Simulation summary

DFT-PBEsol run on perovskite CaTiO3 with 1 Ti replaced by Mg and 2 Ca by La in a supercell of 8 formula units, most favorable arrangement found, cell and ions relaxed, space group P1, pseudo-cubic axes with a ≤ b ≤ c, monodomain fixed-strain response at 0 K (remark: the same calculation in r2SCAN+rVV10 missed its lab check; the perovskite cell's tilts and polarity may come from its cation order; functionals disagree on how polar it is; the cell is polar, so this may be a frozen ferroelectric's response; r2SCAN+rVV10 overestimates undoped CaTiO3's permittivity) finished: effective k value along a over ±1 MV/cm = 134, change in a-axis polarization from 0 to 1 MV/cm for the field polarity with the smaller response = 11.15 μC cm⁻², ESD at 1 MV/cm along a (stiffer bias polarity) = 4.78 J/cm³, electric-field-induced polarisation at 1 MV/cm along the softer of the ±a directions = 12.46 μC cm⁻², volumetric energy density on charging to 1 MV cm⁻¹ in the dielectrically softer sense along a = 5.09 J/cm³
DFT (LDA) run on perovskite-type CaSnO3, SG Pnma, relaxed to σij = 0, pseudocubic a ≤ b ≤ c, one domain, 0 K, fixed strain (remark: not checked against measurements) finished: effective k value along a over ±1 MV/cm = 23.4, electric-field-induced polarisation in the a direction at 1 MV/cm = 1.99 μC cm⁻², volumetric energy density on charging to 1 MV cm⁻¹ along a = 0.99 J/cm³
r2SCAN+rVV10 with PBEsol's Born charges and ε∞ run on anatase-phase TiO2 in which germanium replaces 3 of the titanium atoms in 8 formula units, space group P2, single quasi-random configuration, referred to ideal anatase axes with a ≤ b, one domain at 0 K, cell clamped at its stress-free size and shape (remark: this method missed its lab check) finished: large-signal εr (E ∥ b, ±1 MV/cm) = 26.6, induced dipole moment per unit volume along b at 1 MV/cm (dielectrically stiffer sense) = 2.26 μC cm⁻², b-axis energy storage density (ESD) at 1 MV/cm in the stiffer sense = 1.13 J/cm³, electric-field-induced polarisation under 1 MV/cm in the more polarisable sense of the b axis = 2.27 μC cm⁻², stored energy density at 1 MV/cm along the b axis for the softer field polarity = 1.13 J/cm³
r2SCAN+rVV10 with PBEsol's Born charges and ε∞ run on perovskite-type CaZrO3, film with -2% biaxial strain in the (111) plane, P21/c symmetry, pseudocubic frame with a ≤ b ≤ c, single-domain state at constant strain and 0 K (remark: not checked against measurements) finished: out-of-plane dielectric constant between fields of ±1 MV/cm = 36.3, P_ind normal to the film (E = 1 MV/cm) = 3.13 μC cm⁻², energy stored per unit volume at a through-thickness field of 1 MV/cm = 1.56 J/cm³
DFT-PBEsol run on anatase cell of 8 TiO2 units in which zinc replaces 1 of the titanium atoms and fluorine replaces 2 of the oxygen atoms, lowest-energy configuration in the search, zero-stress geometry, symmetry P-42m, a ≤ b along the parent anatase axes, single-domain crystal at constant strain, 0 K (remark: the same calculation in r2SCAN+rVV10 missed its lab check) finished: large-signal εr (E ∥ b, ±1 MV/cm) = 60.0, electric-field-induced polarisation in the b direction under 1 MV/cm = 5.22 μC cm⁻², volumetric capacitive energy density at 1 MV cm⁻¹ along b = 2.55 J/cm³
DFT (LDA) run on Ruddlesden-Popper-type Ba2SnO4, stress-free, space group I4/mmm, the ideal Ruddlesden-Popper cell's axes a ≤ b, single domain at 0 K and fixed strain (remark: not checked against measurements) finished: large-signal εr (E ∥ b, ±1 MV/cm) = 21.0, electric-field-induced polarisation in the b direction under 1 MV/cm = 1.77 μC cm⁻², volumetric capacitive energy density at 1 MV cm⁻¹ along b = 0.88 J/cm³
DFT-PBEsol run on perovskite (SrHfO3)_8 containing 1 substitutional Mg at Sr positions, stress-free, space group Pm, pseudocubic axes a ≤ b ≤ c, single domain at 0 K and fixed strain (remark: not checked against measurements) finished: large-signal εr (E ∥ b, ±1 MV/cm) = 27.5, electric-field-induced polarisation in the b direction under 1 MV/cm = 2.34 μC cm⁻², volumetric capacitive energy density at 1 MV cm⁻¹ along b = 1.17 J/cm³
DFT (LDA) run on MgO in the rock-salt structure, pseudomorphic (001) layer, in-plane strain εxx = εyy = +1%, I4/mmm, pseudocubic axes b ≥ a, one domain, constant-strain conditions at 0 K (remark: not checked against measurements; r2SCAN+rVV10 misses the rise in permittivity seen in real (Be,Mg)O films) finished: out-of-plane dielectric constant between fields of ±1 MV/cm = 8.63, P_ind normal to the film (E = 1 MV/cm) = 0.68 μC cm⁻², energy stored per unit volume at a through-thickness field of 1 MV/cm = 0.34 J/cm³
DFT-PBEsol run on rutile TiO2 with 2 Al for Ti and 1 O vacancy in 16 formula units, lowest arrangement found, (100) film at 0% biaxial strain, space group Cm, the ideal rutile cell's axes, single domain at 0 K and fixed strain (remark: the same calculation in r2SCAN+rVV10 missed its lab check; functionals give different space groups; undoped rutile TiO2 comes out much too soft) finished: out-of-plane dielectric constant between fields of ±1 MV/cm = 107, field-induced polarization perpendicular to the film at 1 MV/cm, for the stiffer field polarity = 9.15 μC cm⁻², dielectric energy storage density under 1 MV/cm perpendicular to the film for the stiffer field sign = 4.28 J/cm³
r2SCAN+rVV10 with PBEsol's Born charges and ε∞ run on perovskite (SrHfO3)_8 cell with Mg occupying 1 and Ta occupying 2 of the Hf positions, lowest arrangement found, stress-free, space group P-1, pseudocubic axes a ≤ b ≤ c, single domain at 0 K and fixed strain (remark: not checked against measurements) finished: effective k value along a over ±1 MV/cm = 31.9, electric-field-induced polarisation in the a direction at 1 MV/cm = 2.73 μC cm⁻², volumetric energy density on charging to 1 MV cm⁻¹ along a = 1.37 J/cm³
r2SCAN+rVV10 with PBEsol's Born charges and ε∞ run on perovskite (SrTiO3)_8 containing 4 substitutional Ca at Sr positions, one quasi-random cell, (110) film at 0% biaxial strain, space group Pm, pseudocubic axes a ≤ b, single domain at 0 K and fixed strain (remark: this method missed its lab check; the perovskite cell's tilts and polarity may come from its cation order; for one orientation of the dopants; the cell is polar, so this may be a frozen ferroelectric's response; omits the quantum motion that keeps real SrTiO3 non-polar) finished: out-of-plane dielectric constant between fields of ±1 MV/cm = 120, field-induced polarization perpendicular to the film at 1 MV/cm, for the stiffer field polarity = 9.37 μC cm⁻², dielectric energy storage density under 1 MV/cm perpendicular to the film for the stiffer field sign = 4.13 J/cm³
DFT (LDA) run on Ruddlesden-Popper-type Sr2ZrO4, (001)-oriented film under +2% biaxial strain, space group P42/ncm, axes of the ideal Ruddlesden-Popper cell with a ≤ b, single domain, 0 K, constant strain (remark: not checked against measurements) finished: out-of-plane dielectric constant between fields of ±1 MV/cm = 13.4, P_ind normal to the film (E = 1 MV/cm) = 1.09 μC cm⁻², energy stored per unit volume at a through-thickness field of 1 MV/cm = 0.55 J/cm³
DFT-PBEsol run on rutile-type TiO2–ZrO2 superlattice with (001) interfaces, 1 and 1 cation planes in turn, stress-free, space group Cmc21, the ideal rutile cell's axes a ≤ b, single domain at 0 K and fixed strain (remark: the same calculation in r2SCAN+rVV10 missed its lab check; the cell is polar, so this may be a frozen ferroelectric's response; undoped rutile TiO2 comes out much too soft) finished: out-of-plane εr between E = ±1 MV/cm = 42.9, polarization induced by 1 MV/cm (normal to the layers, in the stiffer sense) = 3.57 μC/cm², energy density stored at 1 MV/cm (normal to the layers, in the stiffer sense) = 1.77 J/cm³, polarization induced by 1 MV/cm (normal to the layers, in the softer sense) = 3.85 μC/cm², energy density stored at 1 MV/cm (normal to the layers, in the softer sense) = 1.95 J/cm³
DFT-PBEsol run on anatase TiO2 with 4 Ti replaced by Ta and 1 Ti vacancy per 16 f.u., lowest-energy arrangement identified, zero stress, space group C2, ideal anatase setting with a ≤ b, monodomain, clamped (constant-strain) response at 0 K (remark: the same calculation in r2SCAN+rVV10 missed its lab check; functionals disagree on whether it's polar) finished: large-signal εr (E ∥ b, ±1 MV/cm) = 105, induced dipole moment per unit volume along b at 1 MV/cm (dielectrically stiffer sense) = 8.48 μC cm⁻², b-axis energy storage density (ESD) at 1 MV/cm in the stiffer sense = 3.44 J/cm³, electric-field-induced polarisation under 1 MV/cm in the more polarisable sense of the b axis = 9.85 μC cm⁻², stored energy density at 1 MV/cm along the b axis for the softer field polarity = 3.72 J/cm³
DFT-PBEsol run on perovskite SrHfO3, (111) film at -2% biaxial strain, space group P21/c, pseudocubic axes a ≤ b ≤ c, single domain at 0 K and fixed strain (remark: not checked against measurements) finished: out-of-plane dielectric constant between fields of ±1 MV/cm = 29.8, P_ind normal to the film (E = 1 MV/cm) = 2.55 μC cm⁻², energy stored per unit volume at a through-thickness field of 1 MV/cm = 1.28 J/cm³
DFT (LDA) run on rutile TiO2, (111) film strained 25% of the way to the lattice of RhO2, space group Cmmm, the ideal rutile cell's axes a ≤ b, single domain at 0 K and fixed strain (remark: the same calculation in r2SCAN+rVV10 missed its lab check; undoped rutile TiO2 comes out much too soft) finished: out-of-plane dielectric constant between fields of ±1 MV/cm = 226, P_ind normal to the film (E = 1 MV/cm) = 19.94 μC cm⁻², energy stored per unit volume at a through-thickness field of 1 MV/cm = 8.79 J/cm³
DFT (LDA) run on NaCl-type SrO–BaO superlattice with (001) orientation, 1 and 1 cation planes in turn, stress-free, space group P4mm, pseudocubic axes a ≤ b, single domain at 0 K and fixed strain (remark: not checked against measurements; functionals disagree on whether it's polar; the cell is polar, so this may be a frozen ferroelectric's response) finished: out-of-plane εr between E = ±1 MV/cm = 19.9, polarization induced by 1 MV/cm (normal to the layers, in the stiffer sense) = 1.59 μC/cm², energy density stored at 1 MV/cm (normal to the layers, in the stiffer sense) = 0.78 J/cm³, polarization induced by 1 MV/cm (normal to the layers, in the softer sense) = 1.75 μC/cm², energy density stored at 1 MV/cm (normal to the layers, in the softer sense) = 0.89 J/cm³
DFT-PBEsol run on rutile TiO2, film orientation: (001), biaxial strain: -2%, SG: P42/mnm, axes: ideal rutile cell, a ≤ b, T: 0 K, single domain, constant strain (remark: the same calculation in r2SCAN+rVV10 missed its lab check; undoped rutile TiO2 comes out much too soft) finished: out-of-plane dielectric constant between fields of ±1 MV/cm = 315, P_ind normal to the film (E = 1 MV/cm) = 27.78 μC cm⁻², energy stored per unit volume at a through-thickness field of 1 MV/cm = 11.62 J/cm³
DFT-PBEsol run on MgO in the rock-salt structure with Be occupying 4 of the 16 Mg sites in the cell, one quasi-random cell, (111) film at 0% biaxial strain, space group P1, pseudocubic axes a ≤ b ≤ c, single domain at 0 K and fixed strain (remark: not checked against measurements; for one orientation of the dopants; r2SCAN+rVV10 misses the rise in permittivity seen in real (Be,Mg)O films) finished: out-of-plane dielectric constant between fields of ±1 MV/cm = 9.58, P_ind normal to the film (E = 1 MV/cm) = 0.76 μC cm⁻², energy stored per unit volume at a through-thickness field of 1 MV/cm = 0.38 J/cm³
DFT (LDA) run on a (100) superlattice of anatase TiO2 and HfO2, 1 and 1 cation planes in turn, stress-free, space group P21/m, the ideal anatase cell's axes, single domain at 0 K and fixed strain (remark: the same calculation in r2SCAN+rVV10 missed its lab check) finished: out-of-plane εr between E = ±1 MV/cm = 26.8, induced polarization perpendicular to the layers at E = 1 MV/cm = 2.29 μC cm⁻², energy storage density at 1 MV/cm perpendicular to the layers = 1.15 J/cm³
r2SCAN+rVV10 with PBEsol's Born charges and ε∞ run on rutile-type TiO2 with 1 Zr substituted for Ti per 8 formula units, (110) film at +2% biaxial strain, space group Cm, the ideal rutile cell's axes a ≤ b, single domain at 0 K and fixed strain (remark: this method missed its lab check; functionals disagree on how polar it is; for one orientation of the dopants; the cell is polar, so this may be a frozen ferroelectric's response; its symmetry isn't settled; undoped rutile TiO2 comes out much too soft) finished: out-of-plane dielectric constant between fields of ±1 MV/cm = 99.8, P_ind normal to the film (E = 1 MV/cm) = 8.75 μC cm⁻², energy stored per unit volume at a through-thickness field of 1 MV/cm = 4.20 J/cm³
DFT (LDA) run on perovskite BaSnO3, (001) film at -1% biaxial strain, space group I4/mcm, pseudocubic axes a ≤ b, single domain at 0 K and fixed strain (remark: not checked against measurements; functionals give different space groups) finished: out-of-plane dielectric constant between fields of ±1 MV/cm = 20.2, P_ind normal to the film (E = 1 MV/cm) = 1.70 μC cm⁻², energy stored per unit volume at a through-thickness field of 1 MV/cm = 0.86 J/cm³
DFT-PBEsol run on rutile cell of 8 TiO2 formula units with 4 Ti replaced with Ga and 2 O atoms removed, minimum-energy configuration among those tried, relaxed to σ = 0, SG P1, ideal rutile axes a ≤ b, one domain, 0 K, constant strain (remark: the same calculation in r2SCAN+rVV10 missed its lab check; the rutile cell is probably only metastable; undoped rutile TiO2 comes out much too soft) finished: effective k value along a over ±1 MV/cm = 32.3, change in a-axis polarization from 0 to 1 MV/cm for the field polarity with the smaller response = 2.67 μC cm⁻², ESD at 1 MV/cm along a (stiffer bias polarity) = 1.32 J/cm³, electric-field-induced polarisation at 1 MV/cm along the softer of the ±a directions = 2.87 μC cm⁻², volumetric energy density on charging to 1 MV cm⁻¹ in the dielectrically softer sense along a = 1.46 J/cm³
r2SCAN+rVV10 with PBEsol's Born charges and ε∞ run on rutile TiO2 with 1 Ca for Ti and 2 interstitial H in 16 formula units, lowest arrangement found, stress-free, space group P1, the ideal rutile cell's axes a ≤ b, single domain at 0 K and fixed strain (remark: this method missed its lab check; the rutile cell can't hold a distortion that may lower it; undoped rutile TiO2 comes out much too soft) finished: secant permittivity along c between ±1 MV/cm = 153, P(1 MV/cm) − P(0) along c in the stiffer sense = 12.57 μC cm⁻², stored energy density at 1 MV/cm along c (stiffer field polarity) = 6.04 J/cm³, change in c-axis polarization on applying 1 MV/cm along c with the softer polarity = 14.28 μC cm⁻², energy stored per unit volume at 1 MV/cm with the field along c in the more easily polarised sense = 7.14 J/cm³